At the DFT-PBEsol level, the (11-20) face of N2TaV in P-6m2 (7.2 Å film) (remark: doubtful: it includes the strain energy of another functional's geometry) shows a surface energy per unit area of 3.42 J/m². At the BLYP level, the (110) face of antifluorite Cl6K2Pt (13.7 Å film) (remark: doubtful: it includes the strain energy of another functional's geometry) shows a surface energy per unit area of 0.11 J/m². At the PW91 level, the (100) face of AuLi2NiO4 in I-4m2 (6.5 Å film) shows a surface energy per unit area of 0.43 J/m². According to DFT-PBEsol, the (010) surface of PdNiSi in Amm2 (22.5 Å film) has a surface energy per unit area of 1.79 J/m². At the DFT (LDA) level, the (100) face of Co2NiSi6 in Immm (5.7 Å film) (remark: doubtful: it includes the strain energy of another functional's geometry) shows a surface energy per unit area of 2.03 J/m². According to DFT-PBE, the (100) face of Fe2LaSi2 in I4/mmm (8.1 Å film) (remark: doubtful) has a surface energy per unit area of 1.98 J/m². According to PET-MAD-S 1.6 (machine-learned potential), the (11-20) face of AgAl in R-3m (7.4 Å film) has a surface energy per unit area of 1.05 J/m². According to DFT (LDA), the (010) face of AlGa2In2P5 in Imm2 (4.0 Å film) (remark: doubtful: it includes the strain energy of another functional's geometry) has a surface energy per unit area of 0.74 J/m². According to DFT-r2SCAN, the (11-20) surface of alpha-NiS in P63/mmc (3.4 Å film) (remark: doubtful: it includes the strain energy of another functional's geometry) has a surface energy per unit area of 0.17 J/m². According to DFT-r2SCAN, the (100) face of IrLaSi3 in I4mm (8.6 Å film) (remark: doubtful: it includes the strain energy of another functional's geometry) has a surface energy per unit area of 1.31 J/m². According to DFT-PBE, the (010) face of O4SiSn in Cmmm (13.0 Å film) has a surface energy per unit area of 1.05 J/m². According to Stillinger-Weber (force field), the (11-20) face of CdS2Zn in R3m (7.9 Å film) has a surface energy per unit area of 1.01 J/m². At the DFT (LDA) level, the (110) surface of Heusler MnNi2Sb in Fm-3m (6.3 Å film) (remark: doubtful: it includes the strain energy of another functional's geometry) shows a surface energy per unit area of 1.46 J/m². At the DFT (LDA) level, the (11-20) face of Pb2Se3Sn in P-3m1 (8.5 Å film) (remark: doubtful: it includes the strain energy of another functional's geometry) shows a surface energy per unit area of 0.42 J/m². According to DFT-PBE, the (010) face of Cd4SSeTe2 in Cm (8.8 Å film) (remark: doubtful: it includes the strain energy of another functional's geometry) has a surface energy per unit area of 0.18 J/m². According to RPBE, the (001) surface of rock-salt SnSe in Fm-3m (9.0 Å film) has a surface energy per unit area of 0.20 J/m². According to SevenNet-l3i5 (machine-learned potential), the (100) face of Al2GaInN4 in I-4 (11.5 Å film) has a surface energy per unit area of 2.38 J/m². At the PET-MAD-S 1.6 (machine-learned potential) level, the (11-20) face of BrClTl2 in R-3m (4.5 Å film) shows a surface energy per unit area of 0.12 J/m². According to DFT-PBEsol, the (0001) face of hcp Hf (22.7 Å film) (remark: doubtful: it includes the strain energy of another functional's geometry) has a surface energy per unit area of 1.88 J/m². According to DFT-PBEsol, the (11-20) face of WC-type NTa (8.8 Å film) has a surface energy per unit area of 3.46 J/m². According to DFT-r2SCAN, the (101) face of CoTa2 in I4/mcm (5.8 Å film) (remark: doubtful: it includes the strain energy of another functional's geometry) has a surface energy per unit area of 3.03 J/m². At the DFT-PBE level, the (001) face of Ag2Al2Cu in C2/m (9.3 Å film) shows a surface energy per unit area of 0.96 J/m². At the DFT-PBE level, the (110) face of CoSiV in F-43m (5.7 Å film) shows a surface energy per unit area of 2.69 J/m². At the DFT-r2SCAN level, the (11-20) face of CoNiSi4 in R-3m (7.5 Å film) (remark: doubtful: it includes the strain energy of another functional's geometry) shows a surface energy per unit area of 1.72 J/m². According to TPSS, the (11-20) face of MgO2Zn in R-3m (8.9 Å film) (remark: doubtful: it includes the strain energy of another functional's geometry) has a surface energy per unit area of 1.87 J/m². According to revPBE+D3(BJ), the (110) face of CaClPSr in P4/mmm (12.1 Å film) (remark: doubtful: it includes the strain energy of another functional's geometry) has a surface energy per unit area of 0.55 J/m². At the PET-OMat-S (machine-learned potential) level, the (11-20) face of N2SiZn in P3m1 (9.1 Å film) shows a surface energy per unit area of 0.96 J/m². At the DFT-PBE level, the (010) face of GeNiPdSi in Pmc21 (12.1 Å film) shows a surface energy per unit area of 1.41 J/m². At the DFT-PBE level, the (001) face of GeO4Sn in P2/c (7.6 Å film) shows a surface energy per unit area of 1.36 J/m². At the DFT-PBE level, the (001) surface of Hg2As3I in C2/c (16.6 Å film) shows a surface energy per unit area of 0.42 J/m². At the DFT-PBEsol level, the (110) face of HfPtSi in Pnma (6.7 Å film) shows a surface energy per unit area of 2.40 J/m². At the DFT-PBEsol level, the (0001) surface of MgNi4S6 in R-3 (5.3 Å film) shows a surface energy per unit area of 1.04 J/m².